Calculations on Ga₄SiS₈ (space group F4̄3m) with r2SCAN+rVV10 yield a density of 3.81 g/cm³, an energy above competing phases of 184 meV/atom and a cohesive energy of 3.81 eV/atom.